Calculated properties

crystal; case; theory; QTAIM charge of a single In atom 4.5 Å away from the defect centre [e]
bixbyite indium oxide; Ga-vacancy pair (Ga_{In}–V_{In}), defect charge -3, sites: In (6 × O at 2.18 Å) and In (6 × O at 2.13–2.23 Å); r²SCAN; 1.94